Computed values

Calculations on silver aluminum telluride in I-42d (temperature: 600, bands: hse06, carriers: electrons, doping: 19) with AMSET without the carriers' screening of phonons (r2SCAN's bands fitted to HSE06's, with spin-orbit coupling) yield a fraction of electron scattering due to polar phonons in the pure crystal at 600 K of 91 %, an intrinsic electron–polar-phonon scattering rate at 600 K of 41.6 per ps and a S (AMSET, n_e = 10¹⁹ cm⁻³, T = 600 K) of -158 μV K⁻¹.